Q: What does RPBE//r2SCAN+rVV10 give for the removal of one surface atom as SiCl4(g) on Cl/Si(100), coverage 13.5 Cl nm⁻², adsorbed on the clean p(2×2) buckled-dimer reconstruction (periodic surface cell, 1.18 nm² in area) (remark: not checked against measurements; a rebuilt layer, which a real surface needn't reach; an upper bound)?
A: The removal energy at the easiest site found, with any ligands taken from the surface is 0.39 eV.